DFT results

Crystal, Symmetry, Theory, Cell volume per atom [Å3/atom]
hexagonal HfRuP, -, r2SCAN, 14.9
LaMnAsO, R-3m, r2SCAN+rVV10, 19.6